Simulation summary

optB88-vdW//rev-vdW-DF2 predicts that the reaction SiH3Br* → SiH3* + Br* on Mo(111) (remark: the same calculation in rev-vdW-DF2 missed its lab check; it probably has a faster way to split; no saddle was found on the path) has a ΔE$_{max}$ of the proposed path vs. adsorbed reactant of 0.00 eV and an E$_{a}$,app along the proposed path (gas-phase reactant as reference) of -2.01 eV.
optB88-vdW//rev-vdW-DF2 gives the RuCl dissociation step (RuCl(a) → Ru(a) + Cl(a)) on Ru(0001) with an existing oxygen adlayer of 11.8 atoms/nm² (surface cell area 1.02 nm²) (remark: the same calculation in rev-vdW-DF2 missed its lab check on clean surfaces' barriers; the layer rearranges into a higher form than its reference, and a lower one may exist; no saddle, and the path may rise further; the top lies below the separated reactants or products) a ΔE$_{max}$ of the proposed path vs. adsorbed reactant of 0.57 eV and a height of the proposed path's energy maximum above the individually adsorbed products of -0.04 eV.